Simulation summary

rock-salt MgO with 4 Zn for Mg in 16 formula units, one quasi-random cell, stress-free, space group Fmm2, pseudocubic axes a ≤ b ≤ c by DFT (PBEsol) (remark: not checked against measurements; includes local shifts around the defects) => mean polar displacement of Mg along a 0.000 Å, mean polar displacement of Mg along b 0.000 Å, mean polar displacement of Mg along c 0.000 Å, ionic polarization from formal charges 0.1 μC/cm²